DFT results

Within PBE, CsGeBrCl₂ [Cm] is found to have a mixing energy relative to CsGeCl₃ and CsGeBr₃ in the R3m structure of 1.249 meV/atom.